tetragonal magnesium difluoride (space group I41/amd, no. 141) / DFT-PBEsol / rigidity modulus 31 GPa / Young's modulus (Y) 82 GPa; vs experiment: MgF2 (P42/mnm): Young's modulus = 140 GPa (single crystal); MgF2 (rutile, P42/mnm): shear modulus = 54.6 GPa (single crystal, 293 K, Hill average from single-crystal constants, ultrasonic pulse)
trigonal Hf4TlPbB6 (space group P3m1, no. 156) / DFT-r2SCAN / rigidity modulus 97.7 GPa / Young's modulus (Y) 233 GPa
monoclinic Y4AlTe3 (space group P2/c, no. 13) / DFT-PBEsol / rigidity modulus 32 GPa / Young's modulus (Y) 82 GPa
ThPt3Al2 (space group P6/mmm) / DFT-r2SCAN / rigidity modulus 80 GPa / Young's modulus (Y) 210 GPa